First-principles data

When the (110) surface of Ag3CuAl2 [P4mm] (4.3 Å film) is calculated with GAM (remark: doubtful: it includes the strain energy of another functional's geometry), the γ_surf is 1.2 J/m^2.
When Sn3PbSSe2Te [I4/mmm, #139] is calculated with DFT-LDA (remark: doubtful: it includes the strain energy of another functional's geometry), the alloy formation enthalpy from the P4/mmm parent compounds Sn4SSe2Te and Pb4SSe2Te is 1.145 meV per atom.
We ran HSE06 hybrid DFT on the (100) surface of TaGa2Al [I4/mmm] (7.6 Å film) and found that its N(E) within ~0.2 eV of EF is 0.363 states/eV per atom.
When Ca2SCl2 [R-3m, #166] is calculated with vdW-DF2, the volume is 27 Å³ per atom.
When substitutional Bi on the Sn site in SrIr2GaSn [Cmme, #67] (1 in every 6 substituted) is calculated with HSE12, the N(E) within ~0.4 eV of EF is 0.323 states/eV per atom.
When ordered MgZn2In1.5Ga0.5O6 [Pm, #6] is calculated with MACE-MPA-0+D3(BJ) (machine-learned potential), the vt (polycrystal) is 2.576 km/s and the Debye temperature from elastic constants is 371.4 K.
When neutral interstitial H in ScAgH4Cr2O10 [P-1, #2] (simulation box of 36 atoms) is calculated with r2SCAN meta-GGA (remark: doubtful: differences from other cells or methods may come from unequal k-meshes, smearings or other settings), the maximum local spin moment is 0.804 μ_B.
When Ti3WO8 [P2, #3] is calculated with CHGNet 0.3.0 (machine-learned potential), the volume is 11 Å³ per atom.